| Crystal | Space group | Case | Functional | Result |
|---|---|---|---|---|
| ordered In0.8Al0.2As0.8Sb0.2 | R3m | +2.25% shear strain between [1-100] and [11-20] | PET-MAD-S 1.6+D3(BJ) (machine-learned potential) | minimum optical phonon frequency ω_min at the Γ point (imaginary modes negative) 29.65 cm⁻¹ |
| ordered Hg0.25Zn0.75Se0.25Te0.75 | R3m | at 2 GPa | PBEsol | minimum optical phonon frequency ω_min at the Γ point (imaginary modes negative) 18.47 cm⁻¹ |
| Be2CdZn2S5 | R3m | +3% biaxial strain in the (11-20) plane | MACE-MPA-0 (machine-learned potential) | minimum optical phonon frequency ω_min at the Γ point (imaginary modes negative) 42.89 cm⁻¹ |
| ordered In0.5Al0.5P0.25As0.75 | P-4m2 | +2% biaxial strain in the (110) plane, other dimensions held | HSE06 | minimum optical phonon frequency ω_min at the Γ point (imaginary modes negative) 61.92 cm⁻¹ |
| ScBiSe3 | P21/m | - | r2SCAN | minimum optical phonon frequency ω_min at the Γ point (imaginary modes negative) 35.88 cm⁻¹ |
| Hg2Zn | P-3m1 | - | HSE06 | minimum optical phonon frequency ω_min at the Γ point (imaginary modes negative) 33.61 cm⁻¹ |
| Mg4S2SeTe | I-42m | - | PBEsol | minimum optical phonon frequency ω_min at the Γ point (imaginary modes negative) 83.63 cm⁻¹; orientationally averaged electronic relative permittivity εr,∞ 4.767; n∞ (orientational average) 2.183; ne − no 0.013 |
| Cd2Si2BiAs3 | C2 | - | PBEsol | minimum optical phonon frequency ω_min at the Γ point (imaginary modes negative) 33.12 cm⁻¹ |
| spinel Ni2GeO4 | - | at 4 GPa | PET-OMat-S (machine-learned potential) | minimum optical phonon frequency ω_min at the Γ point (imaginary modes negative) 154.9 cm⁻¹ |
| Ga3B4P7 | I-4m2 | -3% biaxial strain in the (100) plane | PBEsol | minimum optical phonon frequency ω_min at the Γ point (imaginary modes negative) 79.30 cm⁻¹ |
| CaCd2Zn2Te5 | R3m | +1.5% uniaxial strain along [0001], other dimensions held | r2SCAN | minimum optical phonon frequency ω_min at the Γ point (imaginary modes negative) 14.09 cm⁻¹ |
| BaLa2Ga3 | P4/mmm | - | MACE-MPA-0 (machine-learned potential) | minimum optical phonon frequency ω_min at the Γ point (imaginary modes negative) 52.92 cm⁻¹ |
| In5NP4 | R3m | +3% uniaxial strain along [0001], other dimensions held | r2SCAN | minimum optical phonon frequency ω_min at the Γ point (imaginary modes negative) 39.35 cm⁻¹ |
| 27R-SiC | R3m | +3% uniaxial strain along [1-100] | PBEsol | minimum optical phonon frequency ω_min at the Γ point (imaginary modes negative) 96.79 cm⁻¹ |
| Mg2CdHg4S7 | R3m | - | HSE06 | minimum optical phonon frequency ω_min at the Γ point (imaginary modes negative) 18.74 cm⁻¹ |
| Na2HgSnS3Te | Cm | on the lattice of Ag2HgSnS3Te | PBEsol | minimum optical phonon frequency ω_min at the Γ point (imaginary modes negative) -25.14 cm⁻¹ |
| ScO2 | P-1 | +3% uniaxial strain along [001], other dimensions held | MACE-MPA-0 (machine-learned potential) | minimum optical phonon frequency ω_min at the Γ point (imaginary modes negative) 65.71 cm⁻¹ |
| TaWAs2 | Imm2 | - | LDA | minimum optical phonon frequency ω_min at the Γ point (imaginary modes negative) 123.0 cm⁻¹ |
| CdHgZn4Te6 | P3m1 | - | Stillinger-Weber (force field) | minimum optical phonon frequency ω_min at the Γ point (imaginary modes negative) 23.56 cm⁻¹ |
| KLiZnO2 | P3m1 | - | MACE-MPA-0 (machine-learned potential) | minimum optical phonon frequency ω_min at the Γ point (imaginary modes negative) 103.7 cm⁻¹ |
| Be3Zn5S8 | P3m1 | - | PET-OMat-S (machine-learned potential) | minimum optical phonon frequency ω_min at the Γ point (imaginary modes negative) 38.40 cm⁻¹; mean κ_lat (T = 300 K) 14.54 W m-1 K-1; κ_lat ⊥ c at room temperature 16.14 W m-1 K-1; lattice thermal conductivity κL along c at room temperature 11.32 W m-1 K-1; average lattice thermal conductivity of the isotopically pure crystal at room temperature 15.28 W m-1 K-1 |
| RbLiGeF6 | P312 | - | PET-MAD-S 1.6 (machine-learned potential) | minimum optical phonon frequency ω_min at the Γ point (imaginary modes negative) 67.46 cm⁻¹ |
| Ag4Al | Immm | - | PET-OMAD-S (machine-learned potential) | minimum optical phonon frequency ω_min at the Γ point (imaginary modes negative) 56.95 cm⁻¹ |
| AlB2-type ZrB2 | - | +1% biaxial strain in the (10-10) plane | HSE06 | minimum optical phonon frequency ω_min at the Γ point (imaginary modes negative) 452.3 cm⁻¹ |
| Ba2Ga3Si | P6/mmm | -3% biaxial strain in the (11-20) plane, other dimensions held | PET-OMat-S (machine-learned potential) | minimum optical phonon frequency ω_min at the Γ point (imaginary modes negative) 63.44 cm⁻¹ |
| Y2PTe | R-3m | - | PET-MAD-S 1.6 (machine-learned potential) | minimum optical phonon frequency ω_min at the Γ point (imaginary modes negative) 106.3 cm⁻¹ |
| Nb4Mn | I4/m | +2% biaxial strain in the (001) plane | HSE06 | minimum optical phonon frequency ω_min at the Γ point (imaginary modes negative) 149.4 cm⁻¹ |
| CsScSeTe | R3m | - | PBEsol | minimum optical phonon frequency ω_min at the Γ point (imaginary modes negative) 55.88 cm⁻¹; mean κ_lat (T = 300 K) 1.935 W m-1 K-1; κ_lat ⊥ c at room temperature 2.195 W m-1 K-1; lattice thermal conductivity κL along c at room temperature 1.414 W m-1 K-1; average lattice thermal conductivity of the isotopically pure crystal at room temperature 1.945 W m-1 K-1 |
| Hf2Ti2N3 | I4/mmm | - | MACE-MPA-0 (machine-learned potential) | minimum optical phonon frequency ω_min at the Γ point (imaginary modes negative) 138.5 cm⁻¹ |
| NbWAl | Imma | - | vdW-DF-cx | minimum optical phonon frequency ω_min at the Γ point (imaginary modes negative) 73.97 cm⁻¹ |
| ordered Ga0.25Al0.75As0.75Sb0.25 | P3m1 | -2.4% biaxial strain in the (0001) plane | HSE06 | minimum optical phonon frequency ω_min at the Γ point (imaginary modes negative) 46.17 cm⁻¹ |
| NaLaTe2 | P-3m1 | - | PET-OMat-S (machine-learned potential) | minimum optical phonon frequency ω_min at the Γ point (imaginary modes negative) 76.35 cm⁻¹; mean κ_lat (T = 300 K) 1.189 W m-1 K-1; κ_lat ⊥ c at room temperature 1.505 W m-1 K-1; lattice thermal conductivity κL along c at room temperature 0.555 W m-1 K-1; average lattice thermal conductivity of the isotopically pure crystal at room temperature 1.193 W m-1 K-1 |